Calculated properties

Within r²SCAN+rVV10, Cs3PSe4 in Pnma is found to have a calculated smallest direct gap of 2.38 eV.
Ho2Ti2O7 in Fd-3m was studied in HSE06 (remark: 4f levels left out), where its calculated smallest direct gap equals 4.49 eV.